Formula; Space group; System; Functional; Remark; Result
CsRb4F5; C2/m; (010) surface, 8.0 Å film; PBEsol; -; electron affinity 0.81 eV
orthorhombic K2MgH3F; Immm; -; HISS; -; "calculated smallest direct gap 5.535 eV; hole mass (harmonic mean over directions) 1.613 m_e"
Cu2HgSiS2Te2; P1; -; r2SCAN; -; volume 23.3 Å³/atom
rhombohedral VMn3Te8; R-3m; isolated sheet, layer count 1; vdW-DF-C09; doubtful: it includes the strain energy of another functional's geometry; energy of formation -0.01 eV/atom
ScCr6Ge6; P6/mmm; (10-11) surface, 7.6 Å film; LDA; doubtful: the cells may be in different spin or electronic states, so their differences needn't come from the stated change; net moment 0.33 μB/atom
TiGeTe4; Cmc21; -; SevenNet-0+D3(BJ) (machine-learned potential); -; "shear modulus (Hill average) 4.88 GPa; Young's modulus (Hill average) 13.89 GPa; Poisson's ratio (Hill average) 0.424"
tetragonal Ca4MgAg; P4/mmm; -; PBEsol; -; "elastic constant C33 34.37 GPa; elastic constant C44 18.05 GPa; Poisson's ratio (Hill average) 0.278"
trigonal ZrSnPt3Se10; P3m1; neutral vacancy on the selenium sublattice (site 5 of 10), relative to the pure elements, supercell of 45 atoms; HSE06+D3(BJ); doubtful: it includes the strain energy of another functional's geometry; defect formation energy 1.73 eV